{"formula": "reaction HCOOH* → HCO* + OH* on Ru(10-15) precovered with 2.4 Me-amd per nm²", "case": "1.69 nm² cell, Me-amd: N,N'-dimethylacetamidinate", "xc": "harmonic transition-state theory on RPBE//rev-vdW-DF2", "remark": "any barrier to entering the layer is left out", "log10 γ (reaction probability per gas-phase collision with the surface, no blocking by the layer, 300 °C)": -11.8}
{"formula": "the reaction Ir(hfac)(CO)2* → Ir(CF3C(O)CC(CF3)O)(CO)2* + H* on Ir(111) precovered with 6.2 CH3 per nm²", "case": "1.61 nm² cell, hfac: hexafluoroacetylacetonate", "xc": "harmonic transition-state theory on RPBE//rev-vdW-DF2", "remark": "the barrier may be too high, as the path starts above the reactants' lowest state; may be too fast, as any rise to the separated fragments isn't counted", "log10 γ (reaction probability per gas-phase collision with the surface, no blocking by the layer, 300 °C)": -50.1}
{"formula": "decomposition of surface-bound NH3 to surface-bound NH2 and H on Mo(321) with 3.6 coadsorbed N(CH3)2 per nm²", "case": "cell cross-section 1.11 nm^2", "xc": "harmonic transition-state theory on RPBE//rev-vdW-DF2", "remark": "any barrier to entering the layer is left out", "log10 γ (reaction probability per gas-phase collision with the surface, no blocking by the layer, 300 °C)": -9.0}